1. TbPt2In (P63/mmc, hexagonal): r2SCAN meta-GGA unscreened free-carrier plasma energy ħω_p 4.78 eV, minimum principal-axis bare plasma energy ħω_p,min 4.23 eV, lowest bulk plasmon energy 12.55 eV, plasmonic figure of merit −ε′/ε″ at 633 nm 0.30, opaque-surface solar absorptance α_sol 39 %, T_lum (film thickness 10 nm) 34 %
2. Nb6RuIr5 (C2/m): r2SCAN meta-GGA unscreened free-carrier plasma energy ħω_p 7.01 eV, minimum principal-axis bare plasma energy ħω_p,min 6.87 eV, lowest bulk plasmon energy 13.11 eV, opaque-surface solar absorptance α_sol 35 %, T_lum (film thickness 10 nm) 12 %, spectral width of the hyperbolic regime 0.00 eV
3. Ba3Ag3Zn8 (Immm, orthorhombic): r2SCAN meta-GGA unscreened free-carrier plasma energy ħω_p 3.75 eV, minimum principal-axis bare plasma energy ħω_p,min 2.71 eV, lowest bulk plasmon energy 8.84 eV, plasmonic figure of merit −ε′/ε″ at 633 nm 0.43, opaque-surface solar absorptance α_sol 38 %, T_lum (film thickness 10 nm) 32 %
4. Fe2PtAu (Pmmm, orthorhombic): r2SCAN meta-GGA unscreened free-carrier plasma energy ħω_p 6.35 eV, minimum principal-axis bare plasma energy ħω_p,min 5.87 eV, plasmonic figure of merit −ε′/ε″ at 633 nm 0.27, opaque-surface solar absorptance α_sol 36 %, T_lum (film thickness 10 nm) 22 %, spectral width of the hyperbolic regime 0.00 eV